Calculated properties

compound  symmetry  system  functional  remark  result
Y6As2SbBi3  C2/m  -  PET-MAD-S 1.6 (machine-learned potential)  without LO-TO splitting  highest phonon wavenumber at q = 0 (without LO–TO splitting) 174 cm⁻¹
Ni2Cu4In7Sn  Pm  -  MACE-MPA-0 (machine-learned potential)  -  mean atomic volume 20 Å^3/atom
Ca8Co  Fm-3m  under uniaxial strain of -0.75% in the [110] direction  DFT (PBEsol)  doubtful  mean density of states in a window of roughly ±0.2 eV centred on E_F 0.779 states/eV per atom
NbSn2S6  P-31m  -  r²SCAN+rVV10  -  formation enthalpy -0.7 eV atom⁻¹
YLuH2O2S2  Pm  under biaxial strain of +1.2% in the (001) plane  DSH  -  theoretical bandgap 4.5 eV
Fr2NiF6  Fm-3m  +1.5% biaxial strain parallel to (001), zero out-of-plane strain  DSH  -  theoretical E_g^dir 8.377 eV
A15 niobium stannide  -  under biaxial strain of -1% in the (110) plane  hybrid DFT (HSE06)  -  strain-induced change in total energy -6.032 meV/atom; average in-plane stress (tensile positive) -0.720 GPa
C16 Al2Cu  -  under biaxial strain of +2.4% in the (100) plane  DFT (r2SCAN)  -  mean density of states in a window of roughly ±0.2 eV centred on E_F 0.327 states/eV per atom; strain-induced change in total energy 9.553 meV/atom; average in-plane stress (tensile positive) 4.159 GPa
potassium trichloride  R-3m  -  PBEsol+D3(BJ)  -  mean atomic volume 36 Å^3/atom
C14H10Br4FeS9  P-1  -  rVV10  -  largest atomic spin magnetic moment 3.650 μB
AgI3  R-3m  at 4.5 GPa  DFT (r2SCAN)  -  theoretical bandgap 0.0 eV
NaHgPS4  I-4  -  DFT (r2SCAN)  -  formation enthalpy -0.6 eV atom⁻¹